Calculated properties

- monoclinic La2TaNbO8 (C2, No. 5), (100) plane strained biaxially by +1.6%, remaining dimensions unchanged: PBE0 calculated energy band gap 6.23 eV
- triclinic Ag2CdGeTe3S (P1, No. 1), P1 ordered phase, 50% dissimilar pairs: TPSSh calculated energy band gap 0.47 eV
- monoclinic Pb2HgO2Cl2 (C2/m, No. 12), +1.2% equibiaxial strain in (010): LDA calculated energy band gap 2.11 eV
- Ca2OS (Pmmn): HSE06 calculated energy band gap 3.53 eV
- tetragonal KHCl2 (I4/mcm, No. 140): mBJ calculated energy band gap 7.94 eV
- rhombohedral Ga2Al5P7 (R3m, No. 160), uniaxially strained by -1% along [11-20]: HSE06 calculated energy band gap 2.14 eV
- Cu2Fe2TeO6 (C2/m): PBEsol calculated energy band gap 0.00 eV
- tetragonal TiTa7 (P4/mmm, No. 123): PBEsol+DMFT calculated energy band gap 0.00 eV
- tetragonal BaCuAs (I4_1md, No. 109): optB88-vdW (remark: doubtful: the gap is so narrow that the bands may be crossed or inverted) calculated energy band gap 0.08 eV
- monoclinic GaBr2I (C2/m, No. 12), at p = 6 GPa: rev-vdW-DF2 calculated energy band gap 1.88 eV
- bcc Sb, at p = 2 GPa: GW (G₀W₀@PBE) calculated energy band gap 0.00 eV [expt.: Sb (amorphous) at ambient pressure: band gap 0.1 eV]
- monoclinic Ba3Al2In4 (C2/m, No. 12): HSEsol calculated energy band gap 0.00 eV
- TlH2N (P21/m), +1% biaxial strain in the (001) plane: HSE06 (remark: doubtful: a label or description may not fit the structure that was computed) calculated energy band gap 1.39 eV
- tetragonal Ag2CuNTe4 (P-42_1m, No. 113): HSEsol calculated energy band gap 0.00 eV
- triclinic CsAuS2O8 (P-1, No. 2), in the unit cell of RbAuS2O8: AK13 calculated energy band gap 2.35 eV
- monoclinic Co2SiGe (P2_1, No. 4): optB88-vdW calculated energy band gap 0.00 eV